Task: estimate the LDA on r2SCAN+rVV10 geometries result for a substrate-free Hf₀.₅Zr₀.₅O₂ film 6 cation layers thick, cut parallel to the (100) plane of the monoclinic P21/c crystal (alternating planes of hafnium and zirconium, uptake of 3 H₂O per 27 Å² cell on each face) (remark: not checked against measurements).
Answer: relative energy (references: bulk monoclinic P21/c and free H₂O, 0 K) -271.6 meV per cation

Q: What does rev-vdW-DF2 give for the surface reaction MoNF₅(ads) → MoF₅(ads) + N(ads) on the Mo/N termination of β-Mo₂N(001) (remark: this method missed its lab check)?
A: The reaction barrier measured from the adsorbed reactant is 0.61 eV.

Q: What does r2SCAN+rVV10 give for HBr/MgO(100) (11.4 molecules nm⁻² adsorbed on the clean surface) (1.41 nm^2 surface supercell) (remark: a rebuilt layer, which a real surface needn't reach; from a provisional projection)?
A: The mean ICOHP of the intact O–Mg back bonds before modification, for surface O bonded to 1 H of the added atoms is -1.45 eV and the average O-Mg back-bond ICOHP after surface modification (unbroken bonds, surface O with 1 added H) is -1.14 eV.

Q: What does transition-state theory on r2SCAN+rVV10 give for N/Mo(110) (single adatom) (remark: this method missed its lab check on barriers)?
A: The surface-diffusion hop rate per path, lowest-barrier direction, 25 °C is 0.22 s⁻¹, the surface-diffusion hop rate per path, lowest-barrier direction, 100 °C is 110 s⁻¹, the surface-diffusion hop rate per path, lowest-barrier direction, 250 °C is 140000 s⁻¹ and the surface-diffusion hop rate per path, lowest-barrier direction, 400 °C is 7e+06 s⁻¹.

Task: estimate the PBEsol result for the Σ5 (310)[001] symmetric tilt grain boundary in bcc Nb (remark: not checked against measurements).
Answer: work of separation (W_sep) 3.91 J/m^2

Q: What does r2SCAN give for α-Ti (remark: the lattice has imaginary phonons at 295 K in one or more functionals)?
A: The unit-cell edge length a is 2.936 Å and the unit cell dimension c is 4.638 Å.
In the lab, it shows a = 2.95, c = 4.7 Å (hcp (A3)).

Task: estimate the r2SCAN on r2SCAN+rVV10 geometries result for an O atom (in C5O5W; bonded to C, and to Al of the surface) of reacted W(CO)6 (split into C5O5W (on Al and Ni) and CO (on Ni)) on bare NiAl(110) (coverage 1.08 per nm²) (remark: other products may be lower).
Answer: Bader charge on O in the ground state -1.31 e, Bader charge on O in the core-hole state, including the charge of the hole -0.84 e and Bader electron gain ΔN of the adsorbate in response to core ionization (overestimates the transferred charge) 0.84

Q: What does BEEF-vdW on rev-vdW-DF2 geometries give for an ordered monolayer of the carboxylic acid C11H5F17O2 (R-COOH → RCOO* + ½ H2, R = 1H,1H,2H,2H-perfluorodecyl) on bare TiN(100) (remark: not checked against measurements; a small difference, which magnifies errors)?
A: The reaction energy per additional molecule as coverage goes from 2.80 to 3.20 nm⁻² (negative if favourable) is -3.1 eV and the reaction energy per additional molecule as coverage goes from 3.20 to 3.74 nm⁻² (negative if favourable) is -2.2 eV.